Crystal, Case, Theory, Remark, Result
reaction [CH3][N]1[Si]2[N]([CH3])[C]12[CH3]* → cyclo[C(CH3)(NCH3)N(CH3)Si]* on Ir(111), -, optB88-vdW//rev-vdW-DF2, "the same calculation in rev-vdW-DF2 missed its lab check; only an estimate, as no saddle converged; further bonds break past the saddle", activation energy from the adsorbed reactant 1.19 eV
*CH3OH → *CH2OH + *H on the Al/Rh-terminated RhAl(110) facet, -, r2SCAN+rVV10//rev-vdW-DF2, the same calculation in rev-vdW-DF2 missed its lab check, activation energy from the adsorbed reactant 0.85 eV; E_TS relative to the gas-phase reactant 0.07 eV
the reaction CCHCHCCHC* → CCHCHC* + CHC* on Rh(111) precovered with 3.0 I per nm², 1.01 nm² cell, optB88-vdW//rev-vdW-DF2, the same calculation in rev-vdW-DF2 missed its lab check on clean surfaces' barriers, "activation energy from the adsorbed reactant 1.68 eV; E_TS − E(separately adsorbed products) 1.41 eV; coverage-induced shift of the transition-state energy from its clean-surface value, both relative to the gas phase 0.52 eV"
reaction MoO(PhMe)* → MoO* + PhMe* on Mo(110), -, optB88-vdW//rev-vdW-DF2, the same calculation in rev-vdW-DF2 missed its lab check; the saddle has no imaginary mode on a rigid slab, activation energy from the adsorbed reactant 0.82 eV
SiH3SiH2* → SiH3* + SiH2* on Si-terminated C54-TiSi2(111), -, RPBE//rev-vdW-DF2, -, activation energy from the adsorbed reactant 0.15 eV
the reaction RuF* → Ru* + F* on Ru(0001) precovered with 11.8 O per nm², 1.02 nm² cell, r2SCAN+rVV10//rev-vdW-DF2, the same calculation in rev-vdW-DF2 missed its lab check on clean surfaces' barriers, "activation energy from the adsorbed reactant 1.12 eV; coverage-induced shift of the transition-state energy from its clean-surface value, both relative to the gas phase 1.17 eV"
the reaction Cu(P(CH3)3)* → Cu* + P(CH3)3* on Al-terminated θ-CuAl2(001) precovered with 10.9 Al per nm², 1.46 nm² cell, RPBE//rev-vdW-DF2, -, "activation energy from the adsorbed reactant 0.70 eV; E_TS − E(separately adsorbed products) 0.87 eV; coverage-induced shift of the transition-state energy from its clean-surface value, both relative to the gas phase -0.34 eV"
elementary step CH3N(CH)CH3* + * → CH3N(C)CH3* + H* on Cu(111), -, optB88-vdW//rev-vdW-DF2, the same calculation in rev-vdW-DF2 missed its lab check, activation energy from the adsorbed reactant 0.73 eV
scission of surface-bound Al(CH3)Cl into surface-bound AlCl and CH3 on Ni(111), -, RPBE//rev-vdW-DF2, -, activation energy from the adsorbed reactant 0.43 eV
the reaction CH3C(CH2)N* → CH3C(CH)N* + H* on W(110), -, optB88-vdW//rev-vdW-DF2, the same calculation in rev-vdW-DF2 missed its lab check, activation energy from the adsorbed reactant 0.39 eV
reaction acac* → CH3C(O)CHC(CH2)O* + H* on Si-terminated IrSi(011) (axes b < a < c), acac: acetylacetonate, rev-vdW-DF2, this method missed its lab check, activation energy from the adsorbed reactant 0.46 eV
reaction Ni(tmeda)Cl* → NiCl* + tmeda* on Ni/Si-terminated NiSi(111), tmeda: tetramethylethylenediamine, r2SCAN+rVV10//rev-vdW-DF2, the same calculation in rev-vdW-DF2 missed its lab check, activation energy from the adsorbed reactant 0.66 eV
C2H5* ⟶ CH3CH* + H* dissociation on the mixed Ru/Si-terminated (110) facet of RuSi (CsCl type), -, RPBE//rev-vdW-DF2, -, activation energy from the adsorbed reactant 1.05 eV
transfer of one chlorine atom from adsorbed MoO2(NH2)Cl to the Mo/N-terminated β-Mo2N(001) surface to leave adsorbed MoO2(NH2), -, optB88-vdW//rev-vdW-DF2, the same calculation in rev-vdW-DF2 missed its lab check; the program warned about an electronic state; the top lies below the separated reactants or products, activation energy from the adsorbed reactant 0.42 eV
the reaction Al(CH3CH(CH2)CH3)Cl2* → Al(CH3CH(CH2)CH3)Cl* + Cl* on Al/Ni-terminated NiAl(110), -, rev-vdW-DF2, this method missed its lab check, activation energy from the adsorbed reactant 0.43 eV; E_TS relative to the gas-phase reactant -1.34 eV
reaction Ti(NH2)(Cp)* → TiCp(NH)* + H* on N/Ti-terminated TiN(100), -, rev-vdW-DF2, this method missed its lab check, activation energy from the adsorbed reactant 1.06 eV